Simulation summary

Formula	Symmetry	System	Method	Remark	Initial-state As 3d binding-energy shift from the perfect crystal (mean over 2 atoms 3.4 Å from the defect's centre) [eV]	Initial-state As 3d binding-energy shift from the perfect crystal (mean over 2 atoms 4.5 Å from the defect's centre) [eV]	Initial-state As 3d binding-energy shift from the perfect crystal (mean over 2 atoms 5.2 Å from the defect's centre, the lower in value of 2 sorts there) [eV]	Initial-state As 3d binding-energy shift from the perfect crystal (mean over 2 atoms 5.2 Å from the defect's centre, the higher in value of 2 sorts there) [eV]	Initial-state As 3d binding-energy shift from the perfect crystal (one atom 5.3 Å from the defect's centre) [eV]	Initial-state As 3d binding-energy shift from the perfect crystal (mean over 2 atoms 6.0 Å from the defect's centre) [eV]
zinc-blende GaAs	F-43m	C on As's site next to Ga on As's site, charge -1	r²SCAN	such values missed their lab check; one k-point can split like atoms by about 0.3 eV	-0.36	-0.31	-0.26	-0.16	-0.20	-0.24